DFT results

At the DFT (r2SCAN) level, a defect pair of B on a lattice site and interstitial C in diamond cubic Si (minimum-energy configuration at every charge state) (remark: one charge would lose its carrier to a band) shows a (0/-1) level relative to the valence band maximum of 0.82 eV, a pressure coefficient of ε(0/-1) − EV of -13 meV/GPa and a shift per unit pressure of the (0/-1) trap depth measured from the conduction band edge, EC − ET of -5 meV/GPa.
According to PBE0-D3(BJ)/SMD//B3LYP-D4, the Si-N cleavage reaction in silicon nitride wet etching by aqueous NH2O⁻ (model cluster Si(OH)3-NH2) (associative alternative to the lowest reaction path identified, at 1 M etchant with 3 more explicit waters) (remark: this method missed its lab check; ωB97M-V's Si-N barriers are far below those from measured etch rates) has an effective activation Gibbs energy at 25 °C (maximum rise above the lowest preceding minimum, reactants included) of 60.9 kJ/mol.
At the HSE06 ΔSCF on r2SCAN+rVV10 geometries level, an O atom (in C6H19AlHfN3O2; bonded to Al and Hf) of the adsorbed product of the step Al-O-H* + Hf(NMe2)4 → Al-O-Hf(NMe2)3* + HNMe2 (earlier: AlMe3 monomer binds at O-H and loses Me as CH4, then H2O replaces the grafted group's Me with OH, releasing CH4 (twice)) on hydroxylated α-cristobalite SiO2(101) (single silanols, 4.9 OH/nm²) (adsorbate coverage of 0.61 per nm²) (remark: not checked against measurements; the product may have lower forms) shows an O 1s binding energy shift relative to O bonded to 2 H in gas-phase H2O of -3.93 eV.
At the r2SCAN+rVV10 level, tetrakis(dimethylamido)zirconium adsorbed on a full inhibitor layer of acetylacetone (enol) (bound by Hacac → C5H7O2* + ½ H2; 2.7 per nm²), less one molecule per cell, on clean (111) surface of copper (surface cell area 1.48 nm²) (remark: the inhibitors move aside, over an unknown barrier) shows a closest N···Cu contact, N of the molecule to Cu of the surface of 2.05 Å, a closest Zr···Cu contact, Zr of the molecule to Cu of the surface of 2.87 Å, an elevation of the precursor's Zr above the highest non-hydrogen atom of the undisturbed layer of -1.0 Å and an adsorbate net charge from Bader analysis of 0.02 e.
At the PBEsol on HSE06 geometries level, a vacancy of Hf next to a vacancy of O in HfSiO4 (space group I41/amd) (charge -3, spin 1/2, about Cs symmetry, nucleus: Hf with 8 O at 2.11 to 2.26 Å, 3.65 Å from the atom with the most spin) shows a Voronoi atomic spin population ρ of 0.014 electrons.
At the r2SCAN+rVV10 level, Ce-doped antipolar orthorhombic Pbca ZrO2 with 6.25% of the cation sites occupied by Ce (-2% biaxial strain relative to the polar phase's (001) plane, lowest-energy orientation for this phase, one Zr30Ce2O64 SQS cell) shows a Bader charge of Ce (average) of 2.41 e, a Bader charge of Zr (average) of 2.69 e and a Bader charge of O (average) of -1.34 e.
According to DFT (LDA), a stack of α-In2Se3-type In2S3 (fourfold side down), α-In2Se3-type In2S3 (fourfold side up) and α-In2Se3-type In2S3 (fourfold side up) (bottom to top) in AbBcA BaCcB CbAaC stacking (stacking listed bottom to top, anions in uppercase) (remark: not checked against measurements; rough, as the gap is nearly or fully closed) has an out-of-plane potential difference (top minus bottom, in vacuum) of 1118.4 mV and a 2D electric polarization along the upward surface normal of 9.903 pC/m.
At the binary-encounter-Bethe (BEB) theory on Hartree-Fock orbitals with an ωB97M-V threshold level, gaseous HfCl3(OAc) (name: (acetato)trichlorohafnium) (remark: not checked against measurements; Hartree-Fock's electronic state may differ from DFT's) shows a Maxwellian electron-impact ionization rate coefficient at Te = 2 eV of 2e-16 m³/s, a Maxwellian electron-impact ionization rate coefficient at Te = 3 eV of 2.2e-15 m³/s, a Maxwellian electron-impact ionization rate coefficient at Te = 5 eV of 1.8e-14 m³/s and a Maxwellian electron-impact ionization rate coefficient at Te = 10 eV of 1.1e-13 m³/s.
At the LAK with a full core hole on r2SCAN geometries level, an O atom (neighbours Ga at 1.83 Å (which has 4 O), Ga at 1.86 Å (3 O), Zn at 1.93 Å (4 O); 2.71 Å from the defect) at an O vacancy (charge 0; the missing O was bonded to 3 In and 1 Ga; nearest metals Ga at 1.8 Å, In at 2.0 Å, In at 2.4 Å, In at 2.5 Å and Ga at 3.5 Å) in amorphous In-Ga-Zn oxide (In:Ga:Zn = 2:1:2) (1 eV broadening, energy scale calibrated to ZnO's measured peak) (remark: not checked against measurements; a learned potential made the glass) shows a maximum cross-section σ_max of the 1st of 4 O K-edge absorption peaks of 0.96 Mb, an O K-edge absorption cross section at the 2nd of 4 peaks of 0.77 Mb, a σ_peak (O K-edge XAS, peak 3 of 4) of 0.60 Mb and an absolute height of the 4th of 4 oxygen K-edge XAS peaks of 0.50 Mb.
According to rev-vdW-DF2, dissociation of adsorbed AlClF2 into AlF2* and Cl* on Al-terminated Al3Ti(110) (remark: this method missed its lab check) has a forward barrier Ea,fwd, referenced to the adsorbed reactant of 0.43 eV and an apparent activation energy relative to the gas-phase reactant of -1.76 eV.
At the RPBE//rev-vdW-DF2 level, the surface reaction Al(CH3CH(CH2)CH3)2(Me-amd)(ads) → Al(CH3CH(CH2)CH3)2(ads) + Me-amd(ads) on NiAl(110) with Al/Ni termination (Me-amd: N,N'-dimethylacetamidinate) (remark: the reactant is unbound in this method, so this means little) shows a forward barrier Ea,fwd, referenced to the adsorbed reactant of 0.24 eV.
At the PBE0-D3(BJ)//ωB97X-D3(BJ) level, the gas-phase dissociative electron attachment e⁻ + InH2(NHtBu) → InH(NHtBu) + H⁻ (remark: not checked against measurements) shows a thermodynamic threshold energy at 0 K of 2.33 eV.
According to DFT (LDA), lanthanum- and gallium-doped Pca2_1 Hf0.5Zr0.5O2 with the two dopants on 6.25% and 6.25% of the cation sites respectively and 3.12% of the O sites vacant for charge compensation (stress-free boundary conditions, one quasirandom Hf14Zr14La2Ga2O62 simulation cell, whole-cell polarization switching that swaps polar and spacer layers) (remark: not checked against measurements) has an energy barrier for polarization reversal of 22.7 meV per formula unit, a total energy change on polarization reversal with the dopant configuration frozen of 11.9 meV per formula unit and a Ps = ΔP/2 along the c axis of 44.9 μC cm⁻².
According to ωB97X-D3(BJ), gaseous SiCl3(StBu) (name: (tert-butanethiolato)trichlorosilane) has a q_Hirshfeld(Si) of 0.31 e, a per-atom Cl Hirshfeld charge of -0.10 e and a Hirshfeld charge on the tert-butanethiolato ligand of 0.00 e.
According to LAK ΔSCF on r2SCAN geometries, an O atom (of a hydroxyl; neighbours Ga at 2.09 Å (which has 5 O), Ga at 2.10 Å (5 O), Zn at 2.15 Å (4 O); H at 0.968 Å; 0.97 Å from the defect) at interstitial H (charge +1; as a hydroxyl; nearest metals Ga at 2.4 Å, Ga at 2.5 Å, Ga at 2.5 Å, Ga at 2.6 Å and Zn at 2.8 Å) in low-density a-InGaZnO4 (ρ = 5.24 g/cm³) (remark: a learned potential made the glass; without the cell's charged background, about 0.2 eV higher per unit of positive charge) has an O 1s BE shift vs. mean O BE of the defect-free film of 1.84 eV.
According to ωB97M(2) with measured sublimation enthalpies and rev-vdW-DF2's formation energy of the solid, the reaction 3 IrH(PF3)4(g) + 5 SiH4(g) → Ir3Si5(s) + 12 PF3(g) + 23/2 H2(g) (remark: the same calculation in ωB97M-V missed its lab check) has a ΔH(298 K) of reaction of 3.50 eV.